First-principles data

Formula  Space group  Case  Functional  Remark  Result  expt.
shcherbinaite (vanadium pentoxide)  -  (010) facet, t<sub>film</sub> = 5.8 Å  HSE06  -  EA 4.80 eV  V2O5 (Pmmn): electron affinity = 6.46 eV
Al2GaInSb4  R3m  (11-20) surface, 6.6 Å film  PET-MAD-S 1.6 (machine-learned potential)  -  surface energy per unit area 0.58 J/m2  -
nickel metaphosphate (NiP<sub>2</sub>O<sub>6</sub>)  P-31m  (11-20) facet, t<sub>film</sub> = 9.0 Å  LDA+U  not the ground state  largest atomic spin magnetic moment 1.734 μB  -
hafnium oxide (HfO<sub>2</sub>)  Pbca  (001) facet, t<sub>film</sub> = 15.2 Å  optB88-vdW  -  EA 3.84 eV  HfO2 (phase not stated): electron affinity = 2.7 eV
tetragonal scheelite BiVO4  I41/a  neutral V interstitial, 24-atom cell, from the pure elements  LDA  doubtful: it includes the strain energy of another functional's geometry  formation enthalpy 0.11 eV  -
Pb<sub>3</sub>SnO<sub>4</sub>  Pm  free-standing 2D crystal, 1 layer thick  rev-vdW-DF2  -  formation energy -1.23 eV per atom  -
rutile ruthenium dioxide  -  neutral missing oxygen atom, 24 atoms per supercell  PBEsol  -  mean outward relaxation of the nearest neighbours around the defect -0.011 angstrom; max. displacement of host atoms 0.039 angstrom  -
SrTiNi<sub>2</sub>Sb<sub>2</sub>  R3m  (11-20) facet, t<sub>film</sub> = 8.6 Å  LDA  doubtful: it includes the strain energy of another functional's geometry  surface energy per unit area 1.43 J/m2  -
CaMgS2  R-3m  (10-10) surface, 6.7 Å film  LDA  -  EA 3.26 eV  -
Ga<sub>8</sub>TeSe<sub>7</sub>  P3m1  neutral missing gallium atom (site 7 of 8), 48 atoms per supercell  PBE+D3(BJ)  -  mean outward relaxation of the nearest neighbours around the defect -0.623 angstrom; max. displacement of host atoms 1.233 angstrom  -
NiPS3  C2/m  sheet, 2 layers  PBE+D3(BJ)  not the ground state  work function φ 5.23 eV  -
BaFe2Al9  P6/mmm  neutral Al vacancy (10-fold site), 24-atom cell, from the pure elements  PET-OMat-S (machine-learned potential)  -  formation enthalpy 1.91 eV  -
W4SeTe7  Cm  neutral O interstitial, 24-atom cell  HSE06  doubtful: the step to a band edge, which was taken from another method's bands, may not hold here  calculated max. energy gap near E<sub>F</sub> 1.260 eV; calculated gap between the highest occupied and lowest unoccupied levels 1.260 eV  -
Heusler MnCo<sub>2</sub>Si  Fm-3m  (110) facet, t<sub>film</sub> = 3.9 Å  PBEsol  -  calculated energy band gap 0.00 eV  bulk MnCo2Si (full-Heusler, Fm-3m): band gap = 0 eV (metallic, no gap)
θ-alumina  -  (100) facet, t<sub>film</sub> = 17.2 Å  PBEsol  -  E<sub>vac</sub> − E<sub>VBM</sub> 6.87 eV  -
Hf<sub>4</sub>PtCd  C2/m  (100) facet, t<sub>film</sub> = 11.3 Å  PBEsol  -  nearest-neighbor distance averaged over all atoms 2.797 angstrom; vertical distance between the film's topmost and bottommost nuclei 9.394 angstrom; shortest interatomic distance d<sub>min</sub> 2.650 angstrom  -
SnGe<sub>2</sub>Te<sub>3</sub>  Cm  (010) facet, t<sub>film</sub> = 8.6 Å  PBE  -  surface energy per unit area 0.21 J/m2  -
FePdPb<sub>4</sub>  I422  -  PBEsol  -  mean density of states in a window of roughly ±0.4 eV centred on E<sub>F</sub> 0.756 states/eV per atom; spin polarisation in the vicinity of the Fermi level -39.98 %; largest atomic spin magnetic moment 2.613 μB  -
CaPbTe<sub>2</sub>  R-3m  (11-20) facet, t<sub>film</sub> = 4.5 Å  PBEsol  -  nearest-neighbor distance averaged over all atoms 2.994 angstrom; vertical distance between the film's topmost and bottommost nuclei 2.451 angstrom; shortest interatomic distance d<sub>min</sub> 2.983 angstrom  -
LaBC  I4mm  (100) facet, t<sub>film</sub> = 9.9 Å  r2SCAN  -  E<sub>vac</sub> − E<sub>VBM</sub> 2.39 eV  -
Y<sub>2</sub>Re<sub>2</sub>AlSb  Amm2  (010) facet, t<sub>film</sub> = 8.4 Å  PBEsol  -  mean density of states in a window of roughly ±0.2 eV centred on E<sub>F</sub> 0.598 states/eV per atom  -
Mg<sub>2</sub>Ge<sub>2</sub>As<sub>3</sub>P  C2  -  PBE+D3(BJ)  doubtful: it includes the strain energy of another functional's geometry  enthalpy of mixing ΔH<sub>mix</sub> from the I-42d end members MgGeP<sub>2</sub> and MgGeAs<sub>2</sub> 1.794 meV atom⁻¹  -
Mg3CdZn2O6  P3m1  N substituting for O (next to 3 Cd and 1 Mg), 16.7% N  PBE+D3(BJ)  -  calculated max. energy gap near E<sub>F</sub> 0.528 eV; calculated gap between the highest occupied and lowest unoccupied levels 0.000 eV  -
Sc<sub>2</sub>TaNbO<sub>8</sub>  Cm  -  MACE-MPA-0 (machine-learned potential)  -  atomic volume 13.1 Å^3/atom  -
GdNiSi  P4/nmm  (100) surface, 4.0 Å film  PBEsol  -  work function φ 3.27 eV  -
MgZnO<sub>2</sub>  Cm  -  PBE0@PBE  -  calculated energy band gap 4.44 eV  Mg0.5Zn0.5O (alloy): band gap = 4.5 eV (film)
ScInN2  I41/amd  (001) surface, 9.1 Å film  PET-OMat-S (machine-learned potential)  -  surface energy per unit area 0.92 J/m2  -
TiSiN<sub>2</sub>O  Cc  substitutional chlorine on the oxygen site, 16.7% Cl-doped  PBEsol  -  net spin magnetisation per cell 1 μB; largest atomic spin magnetic moment 0.284 μB  -
CoNiGeSi  P21  (100) surface, 13.7 Å film  PBE  -  surface energy per unit area 1.06 J/m2  -
MnS2  P-1  -  r2SCAN+rVV10  doubtful: the gap is so narrow that the bands may be inverted  conduction-band effective mass 3.60 m_0  -
Ni<sub>2</sub>AgSn  Fm-3m  -  optB88-vdW  -  mean density of states in a window of roughly ±0.4 eV centred on E<sub>F</sub> 0.598 states/eV per atom  -
WMoO<sub>6</sub>  P4cc  neutral missing oxygen atom (next to 1 W), 32 atoms per supercell  rSCAN  doubtful: the cell's symmetry or starting geometry may have kept it from a lower structure  calculated max. energy gap near E<sub>F</sub> 1.301 eV; calculated gap between the highest occupied and lowest unoccupied levels 0.000 eV  -